Simulation summary

crystal & space group & functional & result \\
\hline
tetragonal PtTi2Ge2 & P4/mbm, no. 127 & DFT-PBEsol & single-crystal elastic constant C33 201.9 GPa; single-crystal elastic constant C44 100.0 GPa; highest zone-center phonon frequency of the computed cell 317.7 1/cm; Poisson's ratio from the Hill-averaged bulk and shear moduli 0.287; longitudinal wave speed c_L in a polycrystal 5.392 km/s; polycrystalline transverse sound velocity 2.947 km/s \\
NbRuN & P4/nmm & DFT-PBEsol & single-crystal elastic constant C33 450.1 GPa; single-crystal elastic constant C44 142.4 GPa; Poisson's ratio from the Hill-averaged bulk and shear moduli 0.282; longitudinal wave speed c_L in a polycrystal 7.263 km/s; polycrystalline transverse sound velocity 4.000 km/s; Debye temperature derived from elastic moduli 583.6 K \\
RhCu4Zn5 & P4/mmm & DFT-PBEsol & single-crystal elastic constant C33 168.4 GPa; single-crystal elastic constant C44 95.49 GPa; Poisson's ratio from the Hill-averaged bulk and shear moduli 0.347 \\
trigonal AlZnPd4Zr2 & P-3m1, no. 164 & DFT-PBEsol & single-crystal elastic constant C33 260.4 GPa; single-crystal elastic constant C44 40.99 GPa; Poisson's ratio from the Hill-averaged bulk and shear moduli 0.359; longitudinal wave speed c_L in a polycrystal 5.094 km/s; polycrystalline transverse sound velocity 2.386 km/s; Debye temperature derived from elastic moduli 313.0 K \\